Within DFT-r2SCAN, Ru2SeS3 (space group P21) is found to have a C46 of 1.7 GPa.

Ag₂ZnSiO₄ (space group I4̄, tetragonal) was studied in DFT-r2SCAN, where its C16 equals -2.8 GPa.

Sr2P7Br (space group P213) was studied in DFT-r2SCAN, where its C11 equals 36.9 GPa, its C12 equals 31.0 GPa and its C44 equals 13.3 GPa.

Within DFT-r2SCAN, CsNdP4O12 (space group P21) is found to have a C11 of 97.8 GPa, a C12 of 35.6 GPa, a C13 of 27.8 GPa, a C22 of 90.8 GPa, a C23 of 33.8 GPa and a C33 of 78.0 GPa.